When the reaction [C2H5O]* + MoO2Cl2 → Cl* + [C2H5O]MoO2Cl* at a full inhibitor layer of ethanol (bound by EtOH → C2H5O* + ½ H2; 6.7 per nm²), less one molecule per cell, on clean (110) facet of W (10 Pa gas pressure, 1.48 nm² cell) is calculated with transition-state theory on r2SCAN+rVV10 (remark: not checked against measurements; from a constrained structure, not a true saddle; the adsorbed precursor is ionized, so this holds only at about one per cell; the reference layer relaxed to a lower form; the top may be a constrained point on the way into the layer; with estimated vibrations), the log10 of the prefactor of the reaction from the adsorbed state in s⁻¹ at 400 °C is 12.0 and the log10 of the rate constant from the adsorbed state in s⁻¹ at 400 °C is 10.2.